Computed values

Hf2Mg2NaC (P-3m1, trigonal)
functional: r²SCAN
mass per unit volume: 5.79 g/cc
energy relative to competing phases: 54 meV/atom
atomization energy per atom: 4.47 eV/atom
density of states at the Fermi level: 0.53 per eV per atom

BiBaO2Br (P4/nmm, tetragonal)
functional: r2SCAN+rVV10
mass per unit volume: 7.15 g/cc
energy relative to competing phases: 149 meV/atom
atomization energy per atom: 4.43 eV/atom

GeO (germanium monoxide) (Pnma, orthorhombic)
functional: r2SCAN+D4
mass per unit volume: 4.71 g/cc
energy relative to competing phases: 201 meV/atom

rhombohedral yttrium oxychloride
functional: r2SCAN+rVV10
mass per unit volume: 4.05 g/cc
energy relative to competing phases: -107 meV/atom
atomization energy per atom: 6.34 eV/atom

MoSn7F32 (P4/mmm, tetragonal)
functional: optB86b-vdW
mass per unit volume: 4.76 g/cc
energy relative to competing phases: 41 meV/atom

CeSF (cerium fluorosulfide) (P4/nmm, tetragonal)
functional: r²SCAN
mass per unit volume: 5.72 g/cc
energy relative to competing phases: -50 meV/atom
atomization energy per atom: 5.96 eV/atom
experiment: density 5.678 g/cm³ (tetragonal PbFCl type, X-ray density)

Be2BaO3 (R-3m, rhombohedral)
functional: r2SCAN+rVV10
mass per unit volume: 4.38 g/cc
atomization energy per atom: 5.98 eV/atom

Pt2Zr3P4 (P-3m1, trigonal)
functional: r²SCAN
mass per unit volume: 8.15 g/cc
atomization energy per atom: 5.81 eV/atom
density of states at the Fermi level: 0.418 per eV per atom

AlZr4YC4 (R3m, rhombohedral)
functional: r²SCAN
mass per unit volume: 5.66 g/cc
energy relative to competing phases: 98 meV/atom
atomization energy per atom: 6.89 eV/atom
density of states at the Fermi level: 0.33 per eV per atom

VAlB4 (P6/mmm)
functional: r²SCAN
mass per unit volume: 4.11 g/cc
atomization energy per atom: 5.88 eV/atom
density of states at the Fermi level: 0.161 per eV per atom

Ga5NiPa (P4/mmm, tetragonal)
functional: r²SCAN
mass per unit volume: 8.70 g/cc
energy relative to competing phases: -44 meV/atom
atomization energy per atom: 4.03 eV/atom
density of states at the Fermi level: 0.40 per eV per atom

AlLaF6 (C2/m, monoclinic)
functional: r2SCAN+rVV10
mass per unit volume: 4.95 g/cc
energy relative to competing phases: 147 meV/atom
atomization energy per atom: 5.75 eV/atom

Pb3S2F2 (R-3m)
functional: r2SCAN+rVV10
mass per unit volume: 7.68 g/cc
energy relative to competing phases: 32 meV/atom
atomization energy per atom: 3.92 eV/atom

Na3TaO4 (sodium orthotantalate) (C2/c, monoclinic)
functional: r²SCAN
mass per unit volume: 5.44 g/cc
energy relative to competing phases: -96 meV/atom
atomization energy per atom: 5.34 eV/atom

NiRuP (P-62m)
functional: r²SCAN
mass per unit volume: 9.07 g/cc
atomization energy per atom: 5.28 eV/atom
density of states at the Fermi level: 0.582 per eV per atom

Al2Cu7Ca3 (C2/m, monoclinic), treated as non-magnetic
functional: r²SCAN
mass per unit volume: 5.15 g/cc
atomization energy per atom: 3.59 eV/atom
density of states at the Fermi level: 0.472 per eV per atom